Computed values

| formula | space group | functional | elastic stiffness C46 [GPa] |
|---|---|---|---|
| Au3Ca6Ge5 | Cm, monoclinic | r2SCAN | 2.1 |